Compound & Symmetry & System & Theory & Remark & Defect formation energy [eV] \\
\hline
hexagonal AgF & P63/mmc & neutral interstitial F (F_i), 36-atom supercell, F-rich conditions & HSE06 & doubtful: it includes the strain energy of another functional's geometry & 0.63 \\
trigonal Nb2MoAlC2 & P3m1 & neutral C-site vacancy (VC) (site 4 of 4), 48-atom simulation cell, with respect to the elemental phases & r2SCAN+SOC & doubtful: it includes the strain energy of another functional's geometry & 0.00 \\